First-principles data

Compound, Case, Theory, Remark, ²⁹Si isotropic hyperfine coupling constant [MHz], ²⁹Si anisotropic hyperfine parameter b (with A∥ = a + 2b) [MHz]
Si-I, "Zn–vacancy pair, charge -1, spin 1/2, about Cs symmetry, nucleus: Si with 3 Si at 2.35 to 2.39 Å and 1 Zn at 2.73 Å, 5.51 Å from the atom with the most spin", r2SCAN on HSE06 geometries, the isotropic part lacks core polarization, -237, -19.1